Simulation summary

Calculations on TaNbO5 (P2/m) with GGA-PBEsol yield an energy of formation of -2.8 eV/atom.